Simulation summary

An O atom (bonded to 1 In, 1 Ga and 1 Zn; 2.96 Å from the defect) at an O vacancy (charge +2; the missing O was bonded to 2 In, 1 Ga and 1 Zn; nearest metals Ga at 2.1 Å, In at 2.3 Å, Zn at 2.5 Å, In at 2.7 Å and Ga at 3.6 Å) in amorphous InGaZnO_x (In/Ga/Zn molar ratio 1/3/2) was studied in LAK on r2SCAN geometries (remark: such values missed their lab check; a learned potential made the glass; includes a lasting rearrangement of the glass), where its oxygen-17 quadrupolar coupling C_Q equals 4.00 MHz.
An O atom (bonded to 2 In, 1 Ga and 1 Zn; 2.55 Å from the defect) at an O vacancy holding one H (charge +1; as H on metal; the missing O was bonded to 2 In and 2 Ga; nearest metals Ga at 1.8 Å, In at 2.1 Å, Ga at 2.3 Å, In at 2.5 Å and In at 3.6 Å) in a-InGaZnO4 cooled at a rate of 270 × 10¹² K/s was studied in HSE06 on r2SCAN geometries (remark: such values missed their lab check; a learned potential made the glass), where its oxygen-17 quadrupolar coupling C_Q equals 4.26 MHz.
An O atom (bonded to 2 Ga and 1 Zn; 2.85 Å from the defect) (the lower in coupling of 2 such) at an O vacancy holding two H (charge 0; as two H on metals; the missing O was bonded to 3 Ga; nearest metals Ga at 1.6 Å, Ga at 2.2 Å, Ga at 3.1 Å, Zn at 3.2 Å and Ga at 3.3 Å) in a-GaZnO (Ga:Zn = 2:1) was studied in HSE06 on r2SCAN geometries (remark: such values missed their lab check; a learned potential made the glass), where its oxygen-17 quadrupolar coupling C_Q equals 3.28 MHz.
Within HSE06 on r2SCAN geometries, an O atom (bonded to 1 In and 3 Zn; 3.16 Å from the defect) at an O vacancy (charge 0; the missing O was bonded to 1 In and 3 Zn; nearest metals Zn at 1.4 Å, Zn at 1.8 Å, In at 2.0 Å, Zn at 2.5 Å and Zn at 3.1 Å) in amorphous In-Zn oxide (In:Zn = 1:3) (remark: such values missed their lab check; a learned potential made the glass; the structure isn't a minimum in HSE06) is found to have an oxygen-17 quadrupolar coupling C_Q of 2.86 MHz.
Within HSE06 on r2SCAN geometries, an O atom (bonded to 2 In and 1 Ga; to 2 In, 1 Ga and 1 Zn without the defect; 4.00 Å from the defect) at an O vacancy holding one H (charge +1; as H on metal; the missing O was bonded to 3 In and 1 Zn; nearest metals In at 1.9 Å, In at 2.2 Å, In at 2.3 Å, Ga at 3.5 Å and Zn at 3.5 Å) in amorphous InGaZnO_x (In/Ga/Zn molar ratio 2/1/1) (remark: such values missed their lab check; a learned potential made the glass; includes a lasting rearrangement of the glass; the sign means little, as η is near 1) is found to have an oxygen-17 quadrupolar coupling C_Q of 3.43 MHz.
An O atom (bonded to 1 In, 1 Ga and 1 Zn at 1.81 to 2.15 Å) in amorphous In-Ga-Zn oxide (In:Ga:Zn = 2:2:1) (defect-free, quenched sample 3) was studied in LAK on r2SCAN geometries (remark: such values missed their lab check; a learned potential made the glass), where its oxygen-17 quadrupolar coupling C_Q equals 5.66 MHz.
An O atom (of a hydroxyl; neighbours In at 2.17 Å (which has 5 O), In at 2.23 Å (6 O); H at 0.991 Å; 0.99 Å from the defect) at interstitial H (charge -1; as a hydroxyl; nearest metals In at 2.6 Å, In at 2.8 Å, Ga at 2.9 Å, Ga at 3.0 Å and Ga at 3.4 Å) in a-InGaO (In:Ga = 1:2) was studied in HSE06 on r2SCAN geometries (remark: such values missed their lab check; a learned potential made the glass; metals trap two of the electrons, and in HSE06 such forms are almost never as stable as charge +1), where its oxygen-17 quadrupolar coupling C_Q equals 5.32 MHz and its electric-field-gradient (EFG) asymmetry η equals 0.70.
Within DFT-r2SCAN, an O atom (bonded to 2 In, 1 Ga and 1 Zn at 1.95 to 2.14 Å) in amorphous InGaZnO_x (In/Ga/Zn molar ratio 2/1/2) (pristine structure from quench run 4) (remark: such values missed their lab check; a learned potential made the glass; the sign means little, as η is near 1) is found to have an oxygen-17 quadrupolar coupling C_Q of 1.30 MHz and an electric-field-gradient (EFG) asymmetry η of 0.98.
Within DFT-r2SCAN, an O atom (bonded to 3 Ga; 3.18 Å from the defect) at interstitial H (charge +1; as a hydroxyl; nearest metals Ga at 2.4 Å, Ga at 2.5 Å, Ga at 2.8 Å, Ga at 3.3 Å and Ga at 3.3 Å) in am-Ga2O3 (remark: such values missed their lab check; a learned potential made the glass; includes a lasting rearrangement of the glass) is found to have an oxygen-17 quadrupolar coupling C_Q of 5.55 MHz and an electric-field-gradient (EFG) asymmetry η of 0.57.
Within HSE06 on r2SCAN geometries, an O atom (bonded to 2 In, 1 Ga and 1 Zn at 1.90 to 2.20 Å) in amorphous InGaZnO_x (In/Ga/Zn molar ratio 1/2/1) (pristine structure from quench run 4) (remark: such values missed their lab check; a learned potential made the glass) is found to have an oxygen-17 quadrupolar coupling C_Q of -1.49 MHz.
Within HSE06 on r2SCAN geometries, an O atom (bonded to 2 In and 1 Ga at 1.86 to 2.12 Å) in amorphous InGaZnO_x (In/Ga/Zn molar ratio 4/1/1) (pristine structure from quench run 1) (remark: such values missed their lab check; a learned potential made the glass) is found to have an oxygen-17 quadrupolar coupling C_Q of 5.18 MHz.
Within HSE06 on r2SCAN geometries, an O atom (bonded to 2 In and 1 Ga; 2.46 Å from the defect) at an O vacancy holding two H (charge 0; as two H on metals; the missing O was bonded to 4 In; nearest metals In at 1.9 Å, In at 2.2 Å, In at 2.4 Å, In at 2.4 Å and Ga at 3.4 Å) in amorphous InGaZnO_x (In/Ga/Zn molar ratio 3/1/2) (remark: such values missed their lab check; a learned potential made the glass) is found to have an oxygen-17 quadrupolar coupling C_Q of 4.30 MHz.